DFT results

Q: What does MACE-MPA-0 (machine-learned potential) give for tetragonal ZrPd5Ga (No. 123)?
A: The formation energy is -0.70 eV per atom.

Q: What does WC give for cubic AlYAg2 (No. 225)?
A: The formation energy is -0.38 eV per atom.

Task: estimate the SevenNet-0 (machine-learned potential) result for hexagonal BaHTeI (No. 186).
Answer: formation energy -1.10 eV per atom

Task: estimate the SevenNet-0 (machine-learned potential) result for monoclinic Cs2BaCd2S4 (No. 12).
Answer: formation energy -1.18 eV per atom

Q: What does DFT (PBEsol) give for orthorhombic Mg2VSb3 (No. 63)?
A: The formation energy is 0.06 eV per atom.

Q: What does DFT-LDA give for trigonal CaZn7O8 (No. 156) (remark: doubtful: it includes the strain energy of another functional's geometry)?
A: The formation energy is -1.85 eV per atom.

Task: estimate the r2SCAN meta-GGA result for monoclinic Ca2LaYIn4Si4 (No. 12).
Answer: formation energy -0.42 eV per atom

Q: What does DFT (PBEsol) give for cubic NaBaP (No. 216)?
A: The formation energy is -0.76 eV per atom.

Task: estimate the PET-MAD-S 1.6 (machine-learned potential) result for rhombohedral VPd2Au (No. 166).
Answer: formation energy -0.11 eV per atom

Q: What does BEEF-vdW give for triclinic Sc2IrNi2Pt (No. 1) (remark: doubtful: it includes the strain energy of another functional's geometry)?
A: The formation energy is -0.70 eV per atom.

Task: estimate the BEEF-vdW result for hexagonal Co3Pt (No. 187).
Answer: formation energy 0.03 eV per atom

Task: estimate the PET-OMAD-S (machine-learned potential) result for orthorhombic Ag5Cu3 (No. 38).
Answer: formation energy 0.06 eV per atom

Q: What does MACE-MPA-0 (machine-learned potential) give for monoclinic Cu4ZrSnSe6 (No. 8)?
A: The formation energy is -0.44 eV per atom.

Task: estimate the DFT (PBEsol) result for orthorhombic MnFe2 (No. 63).
Answer: formation energy -0.07 eV per atom

Task: estimate the r2SCAN meta-GGA result for tetragonal Pd3Bi (No. 139).
Answer: formation energy -0.24 eV per atom

Task: estimate the HSE06 hybrid DFT result for tetragonal Hf2Ir3CuSi4 (No. 115).
Answer: formation energy -0.83 eV per atom

Task: estimate the HSE06+D3(BJ) result for trigonal TaPt4S7Se3 (No. 156) (remark: doubtful: it includes the strain energy of another functional's geometry).
Answer: formation energy -0.58 eV per atom

Q: What does LAK give for orthorhombic Al4NP2Sb (No. 38) (remark: doubtful: it includes the strain energy of another functional's geometry)?
A: The formation energy is -0.40 eV per atom.

Task: estimate the r2SCAN meta-GGA result for NbReSe4 (Pm) (remark: doubtful: it includes the strain energy of another functional's geometry).
Answer: formation energy -0.77 eV per atom

Q: What does vdW-DF-cx give for orthorhombic SrCa2WN4 (No. 31)?
A: The formation energy is -1.17 eV per atom.

Q: What does AM05 give for hexagonal CrGe2 (No. 180) (remark: doubtful: it includes the strain energy of another functional's geometry)?
A: The formation energy is -0.03 eV per atom.

Q: What does N12 give for tetragonal SrRhIrGe2 (No. 119)?
A: The formation energy is -0.71 eV per atom.

Q: What does r2SCAN meta-GGA give for MnFe3Co2 (Pm)?
A: The formation energy is -0.08 eV per atom.

Task: estimate the TM result for trigonal Rh4NiCu (No. 156).
Answer: formation energy 0.09 eV per atom

Q: What does AM05 give for orthorhombic BaScAuTe3 (No. 63) (remark: doubtful: it includes the strain energy of another functional's geometry)?
A: The formation energy is -1.09 eV per atom.

Q: What does PET-OMat-S (machine-learned potential) give for rhombohedral Sc4PtZnAlGa (No. 160)?
A: The formation energy is -0.67 eV per atom.

Task: estimate the r2SCAN+D3(BJ) result for rhombohedral PtN2O2 (No. 166).
Answer: formation energy -0.33 eV per atom

Q: What does OFR2 give for tetragonal Ir3Au (No. 123)?
A: The formation energy is 0.19 eV per atom.

Q: What does BEEF-vdW give for KLuTe2 (R-3m)?
A: The formation energy is -1.34 eV per atom.

Q: What does DFT (PBEsol) give for monoclinic BaAu2BiSb (No. 11)?
A: The formation energy is -0.61 eV per atom.

Q: What does SevenNet-0 (machine-learned potential) give for Cs2PuO2F4 (C2/m)?
A: The formation energy is -2.89 eV per atom.

Task: estimate the MACE-MPA-0 (machine-learned potential) result for tetragonal Mg5Pd4Fe (No. 123) (remark: doubtful: it relaxed to a cell whose proportions differ from the given one's by over 8%).
Answer: formation energy -0.51 eV per atom